Computed values

Within PBE0@PBE, cubic antiperovskite Ca3NSb (-1% biaxial strain in the (111) plane) is found to have a calculated smallest valence-to-conduction band gap at the same k-point of 1.934 eV.
Within MACE-MPA-0 (machine-learned potential), NaCl-type ScSb (+1% biaxial strain in the (110) plane) is found to have a strain energy Es of 2.013 meV atom⁻¹ and a mean in-plane normal stress in the tension-positive convention of 1.240 GPa.
Ru2Al3 in I4/mmm was studied in DFT (PBEsol), where its ρλ product along [001] equals 30.20 10⁻¹⁶ Ω m².
antiperovskite K3BrO was studied in DFT (LDA), where its reciprocal of the direction-averaged inverse hole effective mass equals 1.048 m_0.